First-principles data

RPBE predicts that Mg segregated to the Σ3 (112)[1-10] coherent twin STGB in body-centred cubic Mo (GB solute coverage = 1.37 atoms nm⁻²) (remark: the same calculation in r2SCAN missed its lab check; the solute's site lies off the boundary plane) has a strongest-binding-site segregation energy, relative to the most stable site in bulk Mo (negative if bound) of 0.00 eV.